PNH2Br3 (space group P-1)
functional: r2SCAN meta-GGA
electronic dielectric constant: 4.04

Mg4Mn5(AsO4)6 (space group P21/c)
functional: PBEsol+U
electronic dielectric constant: 3.30
lowest optical phonon frequency at Γ: 45 cm-1
highest Γ-point phonon frequency including LO–TO splitting: 876 cm-1

K3SeS2 (space group P-62m)
functional: r2SCAN meta-GGA
electronic dielectric constant: 3.16

RbKO (space group P-43m, No. 215)
functional: r2SCAN meta-GGA
electronic dielectric constant: 3.10
lowest optical phonon frequency at Γ: 37 cm-1
highest Γ-point phonon frequency including LO–TO splitting: 326 cm-1

SrTh2O4(O2) (space group P63/mmc, No. 194)
functional: r2SCAN meta-GGA
electronic dielectric constant: 4.04
lowest optical phonon frequency at Γ: 38 cm-1
highest Γ-point phonon frequency including LO–TO splitting: 877 cm-1

Mg3O(CN2)2 (space group P-3m1, No. 164)
functional: r2SCAN meta-GGA
electronic dielectric constant: 3.18
lowest optical phonon frequency at Γ: 28 cm-1
highest Γ-point phonon frequency including LO–TO splitting: 2310 cm-1

Li6MgMoO6F2 (space group Fm-3m, No. 225)
functional: r2SCAN meta-GGA
electronic dielectric constant: 3.58
lowest optical phonon frequency at Γ: 214 cm-1
highest Γ-point phonon frequency including LO–TO splitting: 791 cm-1

SbTeI (antimony telluroiodide) (space group P3m1, No. 156)
functional: r2SCAN meta-GGA
electronic dielectric constant: 12.88